Within LDA, silicon-site tellurium (TeSi) (site 1 of 3) in 6H-SiC in P63mc, No. 186 (sublattice concentration 1/24) (remark: doubtful: it includes the strain energy of another functional's geometry) is found to have a substitution energy of 7.16 eV. Within PBEsol, lithium-site lead (PbLi) in MgLi3 in Pm-3m, No. 221 (sublattice concentration 1/24) (remark: doubtful) is found to have a substitution energy of -1.11 eV.